Al(Me-AMD)(C₂H₅)₂ adsorbed on Al/Ir-terminated IrAl(110), Me-amd: N,N'-dimethylacetamidinate / r2SCAN+rVV10//rev-vdW-DF2 (remark: the same calculation in rev-vdW-DF2 missed its lab check) / adsorbate binding energy (negative = attractive) -2.45 eV / energy of formation from Al(s), CH₄(g), NH₃(g) and H₂(g) 4.57 eV
gas-phase reaction Zr(NMe2)3(O2CH) → Zr(NMe2)3 + O2CH / a collision-limit estimate on r2SCAN-D4//PBE0-D3(BJ) (remark: not checked against measurements; the functionals disagree widely) / log₁₀ of the upper-bound high-pressure-limit rate coefficient in s⁻¹ at 200 °C -36.6 / log₁₀ of the upper-bound high-pressure-limit rate coefficient in s⁻¹ at 300 °C -26.9 / log₁₀ of the upper-bound high-pressure-limit rate coefficient in s⁻¹ at 400 °C -20.0
isolated system of one neutral carbon atom and one neutral silver atom, lowest electronic state found, relative to the separate atoms / scalar-relativistic LDA (remark: not checked against measurements) / interaction energy at a separation of 1 Å 35.49 eV / interaction energy at a separation of 1.1 Å 20.58 eV / interaction energy at a separation of 1.2 Å 11.40 eV / interaction energy at a separation of 1.3 Å 5.642 eV / interaction energy at a separation of 1.4 Å 2.030 eV / interaction energy at a separation of 1.5 Å -0.193 eV
[Ta(C₄H₅NO₄)(OH)₃] in water, distorted octahedral, singlet, ligand bound by 1 amine N and 2 carboxyl O; ligand, in any protonation state: iminodiacetate / ωB97M-V/SMD//B3LYP-D4 with no outer waters / lowest tantalum–carboxyl oxygen Wiberg bond order 0.52 / largest Wiberg index of the Ta–O bonds to carboxyl donor atoms 0.55 / WBI of the Ta–N bond to the ligand's amino group 0.35 / smallest Wiberg bond order among the Ta–OH bonds 0.95 / maximum Ta–OH Wiberg bond index 1.02
second transition state in the aqueous cleavage of the Si-F bond of Si(OH)F2-F by water, 3 further explicit waters, in pure water, associative path; at this point: H transfer / ωB97M-V/SMD//B3LYP-D4 / WBI(Si–F_leaving) 0.51 / IAO partial charge of the central Si 2.02 e / intrinsic atomic orbital (IAO) charge of the departing fluorine -0.66 e
MeSH adsorbed on Mo(110), with half a layer of O in threefold hollows (2×1), coverage 0.89 per nm², reacted: split into CH3S (on Mo) and H (on Mo), 1 S-H bond opened / vdW-DF2 (remark: not checked against measurements; other products may be lower) / adsorption energy with surface reaction, referenced to the gas-phase molecule (exothermic negative) -1.37 eV
elementary step cyclo[C(CH₂CH₃)CH₂CH₂CH₂CH]* → cyclo[C(CH₂CH₃)CH₂CH₂CHCH]* + H* on the Ir(111) surface / rev-vdW-DF2 (remark: this method missed its lab check) / energy barrier for the surface reaction from the adsorbed initial state 0.42 eV / apparent activation barrier, referenced to the gas-phase reactant -1.07 eV
Ru-for-Mo substitution in a freestanding 2H-phase MoTe₂ monolayer / HSE06 hybrid DFT (remark: a hybrid suits the metal reservoir poorly; a lower bound, as the guest's own compounds aren't counted; not checked against measurements) / uncharged-defect formation energy (Mo-rich, μ_Ru from bulk hcp Ru) 0.87 eV / uncharged-defect formation energy (Te-rich, μ_Ru from bulk hcp Ru) -0.13 eV
gas-phase dissociative ionization e⁻ + W(NtBu)(NMe2)2 → W(NtBu)(NMe2) + NMe2⁺ + 2 e⁻ / ωB97M-V//ωB97X-D3(BJ) (remark: not checked against measurements; a ground state's spin is unsure; the ion is taken intact, though it has a lower isomer) / thermodynamic threshold energy at 0 K 12.91 eV
supported Mo_3 cluster on the θ-TaN(0001) surface with a complete NH layer in the next N positions, unreacted with the surface / GGA-PBEsol (remark: the same calculation in r2SCAN+rVV10 missed its lab check; rests on an intact structure that is metastable against reacting with the surface; an idealized termination) / energy of the heaped or upright form less the flat-lying form -2.52 eV
polar orthorhombic (Pca21) Hf0.5Zr0.5O2 with Ce on 6.25% of the cation sites, (111) film at +1% biaxial strain, one quasi-random Hf15Zr15Ce2O64 cell, uniform polarization reversal with the polar and spacer layers swapping roles / DFT-LDA (remark: not checked against measurements) / end-point energy difference of the switching path (final minus initial) at fixed dopant arrangement 0.1 meV per formula unit / c-axis spontaneous polarization, half the polarization change on switching 51.6 μC/cm²
isolated system of one neutral neon atom and one neutral zirconium atom, lowest electronic state found, relative to the separate atoms / scalar-relativistic PBE0 (remark: not checked against measurements) / interaction energy at a separation of 0.2 Å 7643.7 eV / interaction energy at a separation of 0.25 Å 4784.2 eV / interaction energy at a separation of 0.3 Å 3125.0 eV / interaction energy at a separation of 0.35 Å 2128.1 eV / interaction energy at a separation of 0.4 Å 1508.1 eV / interaction energy at a separation of 0.45 Å 1105.6 eV
reaction Ru(EtCp)2(g) + 28 N2O(g) → Ru(s) + 14 CO2(g) + 9 H2(g) + 28 N2(g) / rev-vdW-DF2 (remark: this method missed its lab check, putting depositions too far uphill) / reaction energy (electronic) -62.01 eV / Gibbs free energy of reaction at 200 °C and 1 bar partial pressure of each gas -79.60 eV / Gibbs free energy of reaction at 300 °C and 1 bar partial pressure of each gas -82.67 eV / Gibbs free energy of reaction at 400 °C and 1 bar partial pressure of each gas -85.81 eV
single Al vacancy on CuAl(201̄) (C2/m structure, Al/Cu termination), top atoms shifted to the lowest form found in the cut's own cell, cell with β = 125° / RPBE + transition-state theory with r2SCAN vibrations (remark: the same calculation in r2SCAN missed its lab check on pure metals' adatoms; its lowest form is Cu vacancy plus Cu on Al's site; this form of the face wouldn't be stable in equilibrium) / log10 of the defect diffusion coefficient in cm²/s at 300 °C perpendicular to [01̄0] -8.8 / log10(δD_s / cm³ s⁻¹) at 100 °C across [01̄0], stoichiometric crystal -25.5 / log10(δD_s / cm³ s⁻¹) at 300 °C across [01̄0], stoichiometric crystal -19.3 / log10(δD_s / cm³ s⁻¹) at 400 °C across [01̄0], stoichiometric crystal -17.6
amorphous InGaZnO₄ quenched at 3 K/ps, O atom (bonded to 1 In, 1 Ga and 1 Zn at 1.82 to 2.06 Å), defect-free, quenched sample 2 / HSE06 on r2SCAN geometries (remark: such values missed their lab check; a learned potential made the glass) / ¹⁷O quadrupole coupling constant (C_Q) 3.87 MHz
interstitial N at the (111) twin boundary in MnP-type NiSi, one solute atom per 1.14 nm² / RPBE (remark: not checked against measurements; the cut leaves faces that lie above the crystal's plain ones) / Rice-Wang strengthening energy per solute atom (positive = strengthening, negative = embrittling), solute in its most stable site on either fracture surface -1.62 eV
zinc(II) selenide (F4̄3m), (111) intrinsic stacking fault, under 3% compressive strain along the plane's normal, counting the work against that constant stress, repeated every 44 Å / TASK on r2SCAN geometries (remark: not checked against measurements; a shift away from the gap comes only from the repetition) / computed band gap reduction -0.024 eV / ΔEv relative to the perfect crystal -0.008 eV / conduction-band-edge shift with respect to the defect-free crystal, ΔE_CBM 0.015 eV
a free-standing (011) film of 7 cation layers cut from antipolar orthorhombic (Pbca) ZrO2, indexed on a 10.1 × 5.3 × 5.1 Å cell, bare / r2SCAN+rVV10 (remark: not checked against measurements) / avg. bond length of surface O (CN = 2) 2.01 Å / average q_Bader of surface O bound to 2 cations -1.26 e / avg. bond length of surface O (CN = 3) 2.15 Å / average q_Bader of surface O bound to 3 cations -1.33 e
gas-phase reaction Zn(NEtMe)2 → ZnH(NEtMe) + MeN=CHMe / ωB97M(2)//PBE0-D3(BJ) (remark: not checked against measurements) / ΔH^‡(298 K), single step 171.6 kJ/mol
non-crystalline In–Ga–Zn oxide with [In]:[Ga]:[Zn] = 1:1:4, In atom (bonded to 6 O; 3.61 Å from the defect) at interstitial H (charge -1; as a hydroxyl; nearest metals Ga at 2.5 Å, Zn at 2.6 Å, Zn at 2.6 Å, In at 2.6 Å and Zn at 2.7 Å) / HSE06 on r2SCAN geometries (remark: such values missed their lab check, which had only other elements; a learned potential made the glass; it may ionize in a larger cell; metals trap two of the electrons, and in HSE06 such forms are almost never as stable as charge +1) / quadrupole coupling constant C_Q of ¹¹⁵In 260 MHz
B11 TiAu (P4/nmm), r2SCAN structure / r2SCAN+SOC + Boltzmann transport with a constant relaxation time (remark: the same calculation in r2SCAN missed its lab check on Hall coefficients for a constant mean free path; so anisotropic that a polycrystal's value can lie far from the mean) / normal Hall coefficient at 295 K (low field along a, negative for n-type conduction) 0.355 ×10⁻¹⁰ m³/C / weak-field ordinary Hall constant at 295 K for a c-axis field (positive if hole-like) 1.56 ×10⁻¹⁰ m³/C / low-field ordinary Hall constant at 295 K, averaged over field directions (positive if hole-like) 0.757 ×10⁻¹⁰ m³/C
zincblende AlN with 25% In cation substitution, stress-free, one quasi-random Al36In12N48 cell / HSE06 on r2SCAN+rVV10 geometries (remark: not checked against measurements) / energy relative to the wurtzite phase 38.5 meV per formula unit
P42/nmc-phase Hf₀.₅Zr₀.₅O₂ whose cation sites are 9.38% Mg and whose O sites are 4.69% vacant, the vacancies compensating the dopant, stress-free, one quasi-random Zr15Hf14Mg3O61 cell / r2SCAN+rVV10 (remark: not checked against measurements) / orientationally averaged ε∞ 4.74
gas-phase dissociative ionization e⁻ + AsH2(NHMe) → AsH2⁺ + NHMe + 2 e⁻ / PBE0-D3(BJ)//ωB97X-D3(BJ) (remark: not checked against measurements) / thermodynamic threshold energy at 0 K 11.92 eV
cubic STO, point defect Mg_{Ti}, with the pure elements as reservoirs / HSE06 hybrid DFT (remark: a hybrid suits this metal reservoir poorly; not checked against measurements) / formation energy ΔEf with the Fermi level at the center of the bandgap 4.22 eV / most stable charge state with the Fermi level at midgap -2 e / formation energy in the 0 charge state with the Fermi level at the valence band maximum 6.47 eV / formation energy in the -2 charge state with the Fermi level at the valence band maximum 7.55 eV
isolated system of one neutral strontium atom and one neutral silver atom, lowest electronic state found, classical scattering by the repulsive part of the potential, by centre-of-mass energy / scalar-relativistic PBE0 (remark: not checked against measurements) / elastic momentum-transfer cross section Qm at 100 eV 4.82 Å² / elastic momentum-transfer cross section Qm at 300 eV 3.08 Å² / elastic momentum-transfer cross section Qm at 1000 eV 1.77 Å² / elastic momentum-transfer cross section Qm at 3000 eV 0.926 Å²
the gas-phase reaction InF(OH)2 → In(OH)2 + F / a collision-limit estimate on ωB97M-V//PBE0-D3(BJ) (remark: not checked against measurements) / log₁₀ of the upper-bound high-pressure-limit rate coefficient in s⁻¹ at 200 °C -32.5 / log₁₀ of the upper-bound high-pressure-limit rate coefficient in s⁻¹ at 300 °C -23.8 / log₁₀ of the upper-bound high-pressure-limit rate coefficient in s⁻¹ at 400 °C -17.8
HfZrO4 (Pc), Fe on Hf's site, an ordered alloy, in its lowest form at each charge / DD-r2SCAN (remark: the supercell may bias an open shell's anisotropy; not checked against measurements) / change in formation energy per unit tensile biaxial strain in the (001) plane for charge state -2 with the Fermi level at the valence band maximum -37 meV/% / formation energy strain slope, uniaxial tension ∥ [100], q = -2, EF − E_VBM = 0 32 meV/%
In₂O₃ in the amorphous state, In atom (neighbours O at 2.13, 2.13, 2.13, 2.15 and 2.21 Å; nearest metal In at 3.16 Å; 2.47 Å from the defect) at an O vacancy (charge +2; the missing O was bonded to 3 In; nearest metals In at 2.5 Å, In at 2.9 Å, In at 3.2 Å, In at 3.6 Å and In at 3.8 Å) / HSE06 on r2SCAN geometries (remark: such values missed their lab check, which had only other elements; a learned potential made the glass; includes a lasting rearrangement of the glass) / quadrupole coupling constant C_Q of ¹¹⁵In 299 MHz / electric field gradient asymmetry parameter 0.36
solid C2H8OSi (SMILES COC[SiH3]), molecular crystal, space group Pna21, 8 formula units per primitive cell / r2SCAN-D4//rev-vdW-DF2 (remark: the same calculation in rev-vdW-DF2 missed its lab check on differences between like compounds) / magnitude of the static lattice energy (vibrations neglected) 45.0 kJ/mol / ΔH_sub(298 K) estimated as ΔE_static − 2RT 40.0 kJ/mol / D4 dispersion contribution to the static sublimation energy 23.8 kJ/mol
(Zn, O)-codoped zb-AlN (Zn on 8.33% of cation sites, O on 8.33% of anion sites), stress-free, one quasi-random Al44Zn4N44O4 cell / GGA-PBEsol (remark: not checked against measurements) / energy relative to the wurtzite phase 33.0 meV per formula unit
rhodium metal (Fm3̄m), Cr_Rh at the unstable stacking fault along the 1/6[112̄] slip path on (111) / PBEsol on r2SCAN geometries (remark: not checked against measurements; this method finds another magnetic state) / ΔE_seg (site adjacent to the fault plane, nearest position, negative = segregation favored) 0.077 eV / E_seg at the most stable site near the fault, negative for binding -0.095 eV